cubic scandium oxide (space group Ia3̄), H on the O site by HSE06 → nearest-neighbour H–Sc distance, charge state +1 2.17 Å, displacement of H from the lattice site in charge state +1 0.03 Å, nearest-neighbour H–Sc distance, charge state 0 2.07 Å, displacement of H from the lattice site in charge state 0 0.14 Å, nearest-neighbour H–Sc distance, charge state -1 2.01 Å, displacement of H from the lattice site in charge state -1 0.41 Å